Crystal; Case; Method; Remark; Smallest bonded O–Zn distance [Å]; max. O-Zn bond distance [Å]; Surface–adsorbate O–Zr bond length [Å]
ZnO(10-10) (wurtzite), hydroxylated, with 3.0 terminal OH/nm², 3.0 bridging OH/nm² and 3.0 H2O/nm²; "surface O atom (bonded to 3 Zn, and to Zr of the adsorbate; 1.4 Å below the adsorbate-free surface's top heavy atom) beside the adsorbed product of the step O-H* + ZrCl4 → O-ZrCl3* + HCl, adsorption density 0.75 nm⁻²"; r2SCAN+rVV10; the product may have lower forms; 1.97; 2.02; 2.23